Simulation summary

DD-PBE0 on HSE06 geometries predicts that a Ga-on-Si substitution complexed with the O interstitial in 4H-SiC (4H polytype, charge 0, spin 1/2, on the quasi-cubic site of Si, about Cs symmetry, nucleus: Si with 1 O at 1.65 Å and 3 C at 1.84 to 1.85 Å, 2.63 Å from the atom with the most spin) (remark: the isotropic part lacks core polarization) has an isotropic ²⁹Si hyperfine parameter A$_{iso}$ of -58.2 MHz and an A$_{dip}$(²⁹Si) (A∥ = A$_{iso}$ + 2A_dip) of -4.09 MHz.
PBEsol on HSE06 geometries gives substitutional Au complexed with substitutional Bi in Si-I (charge -1, spin 1/2, about C1 symmetry, nucleus: Si with 3 Si at 2.32 Å and 1 Au at 2.35 Å, 4.13 Å from the atom with the most spin) (remark: rough, as it's sensitive to the k-mesh; the isotropic part lacks core polarization) an isotropic ²⁹Si hyperfine parameter A$_{iso}$ of 11.2 MHz and an A$_{dip}$(²⁹Si) (A∥ = A$_{iso}$ + 2A_dip) of 0.06 MHz.